DFT results

Compound, Space group, Case, Method, Result
hexagonal Li3P, P63/mmc, "(10-10) surface, ending in half a plane of Li over Li2P", r²SCAN, directionally averaged tensile surface stress 0.7 N/m
trigonal Zr₆O, "P-31m, no. 162", "(0001) facet, outermost layer O, subsurface 3 Zr", r²SCAN, work function φ 3.74 eV